Calculated properties

With r2SCAN, we obtain for Li2SnS3 (C2/c) a calculated band gap of 1.81 eV. When it is measured, the band gap is 2.38 eV (monoclinic).
With r²SCAN+U, we obtain for Mn3Al2Ge3O12 (Ia-3d) an E_form of -2.36 eV/atom.
With r2SCAN, we obtain for the (111) surface of YTh2Si2 (P4/mbm) a work function φ of 3.61 eV.
Calculations on CuAuSn (I4/mmm) with r2SCAN yield a mass of S taken up in step 1 relative to initial sample mass of 2.8 %.